Calculations on SnGeSi10 (space group Pm) with DFT-PBEsol yield an energy of formation of 0.05 eV per atom.

With DFT-PBE, we obtain for Hf1 Se2 (space group #194) (remark: doubtful: it includes the strain energy of another functional's geometry) an energy of formation of -1.15 eV per atom.

With PET-OMAD-S (machine-learned potential), we obtain for ordered Cd0.5Hg0.5Te (space group #156) an energy of formation of -0.25 eV per atom.

Calculations on Ge1 Si5 (space group #119) with WC (remark: doubtful: it includes the strain energy of another functional's geometry) yield an energy of formation of 0.01 eV per atom.